Compound & Symmetry & Method & Remark & Total magnetic moment per atom [μB/atom] \\
\hline
In3GaP4 & P-4m2 & r2SCAN+rVV10 & - & 0.00 \\
half-Heusler MgNiSb & F-43m & HSE06 & - & 0.00 \\
Ti2FeH2 & I4/mmm, no. 139 & r²SCAN & - & 0.00 \\
Y3GeC & Pnma & PBEsol & - & 0.00 \\
Pd15As2 & R-3, no. 148 & r²SCAN & - & 0.00 \\
NiPt2Sn3 & P6_3/mmc, no. 194 & r²SCAN & - & 0.00 \\
Mg30HgZnSe31 & P4mm, no. 99 & r2SCAN+rVV10 & - & 0.00 \\
La3Y2Ga3O12 & Ia-3d & r²SCAN & - & 0.00 \\
GdGe39PSe32S7 & P1, no. 1 & r²SCAN & the magnetic order is undecided & 0.09 \\
protactinium pentafluoride & Cmcm, no. 63 & r2SCAN+rVV10 & - & 0.00 \\
BaIr2O6 & P6_3/mcm, no. 193 & r²SCAN & - & 0.00 \\
V4C3N & R-3m & r²SCAN & - & 0.00 \\
MoCoB & Pnma & r2SCAN+rVV10 & - & 0.00 \\
TaMnGa2Al4 & P4/mmm & r²SCAN & - & 0.24 \\
Li3InN2 & Ia-3, no. 206 & r²SCAN & - & 0.00 \\
TiNbPt3 & I4mm, no. 107 & PBEsol & - & 0.00 \\
CsDyRh4Ge4 & P4/mmm, no. 123 & r²SCAN & 4f moments left out & 0.00 \\
Sr2Ca2Be3(SO4)F12 & P-4m2 & r²SCAN & - & 0.00 \\
NiMn3Mo2N6 & R3m, no. 160 & r²SCAN & - & 0.00 \\
GaMo7Si15PO48 & P1 & r2SCAN+U & the magnetic order is undecided & 0.14 \\
LiLaPd6B & F-43m, no. 216 & PBEsol & - & 0.00 \\
YNiF5 & C2/c, no. 15 & r²SCAN & - & 0.00 \\
GeSb2S4 & R-3m, no. 166 & r2SCAN+rVV10 & - & 0.00 \\
Ca9(O2)(OH)16 & C2/m & r²SCAN & - & 0.00 \\
Nb17V16Ge15 & Cm, no. 8 & r²SCAN & - & 0.00 \\
Cs2AgYBr6 & I4/m & r2SCAN+rVV10 & - & 0.00 \\
Li12Ge2S5 & R-3m, no. 166 & r²SCAN & - & 0.00 \\
Sc6AsSe5 & C2/m, no. 12 & r2SCAN+rVV10 & - & 0.00 \\
Mo2Pd & P21/m & r²SCAN & - & 0.00 \\
Mn4H17P9O23 & P1, no. 1 & r2SCAN+U+rVV10 & - & 0.00 \\
RhBi3 & Pnma, no. 62 & r2SCAN+rVV10 & - & 0.00 \\
VCoB3 & Cmcm, no. 63 & PBEsol & - & 0.00 \\